With r2SCAN meta-GGA, we obtain for Li4 P2 Sr1 (space group R3̄m) a magnetic moment of 0.00 Bohr magnetons per atom.
With r2SCAN+rVV10, we obtain for Na4O(NO2)2 (space group Fmmm) a magnetic moment of 0.00 Bohr magnetons per atom.
With r2SCAN meta-GGA, we obtain for RhSn (space group P6/mmm) a magnetic moment of 0.00 Bohr magnetons per atom.
Calculations on Cl4 Gd2 O2 Sn1 (space group P4mm) with r2SCAN+rVV10 yield a magnetic moment of 0.00 Bohr magnetons per atom.
Calculations on Ge1 Li2 Pb1 S4 (space group Cmmm) with r2SCAN meta-GGA yield a magnetic moment of 0.00 Bohr magnetons per atom.
Calculations on H1 Ir1 La1 Si1 (space group P4/nmm) with r2SCAN meta-GGA yield a magnetic moment of 0.00 Bohr magnetons per atom.
With r2SCAN meta-GGA, we obtain for Ba2 Bi1 Ho1 O6 (space group R3̄) (remark: 4f moments left out) a magnetic moment of 0.00 Bohr magnetons per atom.
With r2SCAN+D4, we obtain for β-Ga₂Se₃ a magnetic moment of 0.00 Bohr magnetons per atom.
With r2SCAN+rVV10, we obtain for Br4 Hg1 Tl2 (space group P4/mmm) a magnetic moment of 0.00 Bohr magnetons per atom.
With DFT (PBEsol), we obtain for Cu1 Mg4 Tl5 (space group P4/m) a magnetic moment of 0.00 Bohr magnetons per atom.
With r2SCAN+rVV10, we obtain for I1 Pt2 Sr2 (space group P6₃/mmc) (remark: the magnetic order is undecided) a magnetic moment of 0.08 Bohr magnetons per atom.
With r2SCAN+rVV10, we obtain for Rb2HfBr6 (space group I4/m) a magnetic moment of 0.00 Bohr magnetons per atom.
Calculations on Li1 Lu1 Rh2 (space group Fm3̄m) with DFT (PBEsol) yield a magnetic moment of 0.00 Bohr magnetons per atom.
With r2SCAN meta-GGA, we obtain for La2O2Te (space group P-3m1) a magnetic moment of 0.00 Bohr magnetons per atom.
With HSE06 hybrid DFT, we obtain for Ba2 O6 Sb1 Ta1 (space group R3) a magnetic moment of 0.00 Bohr magnetons per atom.
Calculations on B4 C1 Ti1 V2 (space group R3̄m) with r2SCAN meta-GGA yield a magnetic moment of 0.00 Bohr magnetons per atom.
Calculations on Ni3In2Sb (space group P-6m2) with r2SCAN meta-GGA yield a magnetic moment of 0.00 Bohr magnetons per atom.
Calculations on Fe4 Nb4 Si7 (space group I4/mmm) with r2SCAN meta-GGA yield a magnetic moment of 0.00 Bohr magnetons per atom.
Calculations on Sb1 Sc1 Te1 (space group P4/nmm) with r2SCAN meta-GGA yield a magnetic moment of 0.00 Bohr magnetons per atom.
With r2SCAN meta-GGA, we obtain for Ca1 Se2 Zr1 (space group R3̄m) a magnetic moment of 0.00 Bohr magnetons per atom.
With r2SCAN meta-GGA, we obtain for KOsO3N (space group Cc) a magnetic moment of 0.00 Bohr magnetons per atom.
Calculations on zinc-blende MgTe with r2SCAN meta-GGA yield a magnetic moment of 0.00 Bohr magnetons per atom.
With DFT (PBEsol), we obtain for S2 V1 (space group P3̄m1) a magnetic moment of 0.00 Bohr magnetons per atom.
With r2SCAN meta-GGA, we obtain for alpha-MnS (space group Fm3̄m) a magnetic moment of 0.00 Bohr magnetons per atom.
Calculations on MoI4F2 (space group I4/mmm) with rev-vdW-DF2 yield a magnetic moment of 0.00 Bohr magnetons per atom.
Calculations on NaI·2H2O (space group P-1) with r2SCAN+rVV10 yield a magnetic moment of 0.00 Bohr magnetons per atom.
With r2SCAN+rVV10, we obtain for Cl4 I1 Rb1 (space group C2/c) a magnetic moment of 0.00 Bohr magnetons per atom.
With r2SCAN+rVV10, we obtain for As2 Bi1 Na1 Sn1 (space group R3m) a magnetic moment of 0.00 Bohr magnetons per atom.
Calculations on Tc2O7 (space group Pbca) with r2SCAN+rVV10 yield a magnetic moment of 0.00 Bohr magnetons per atom.
Calculations on inverse spinel Mg2TiO4 (space group Imma) with r2SCAN meta-GGA yield a magnetic moment of 0.00 Bohr magnetons per atom.
Calculations on B1 Li3 N2 (space group I4/mmm) with r2SCAN+rVV10 yield a magnetic moment of 0.00 Bohr magnetons per atom.
Calculations on Co1 H3 Th1 (space group Pm3̄m) with r2SCAN meta-GGA yield a magnetic moment of 0.00 Bohr magnetons per atom.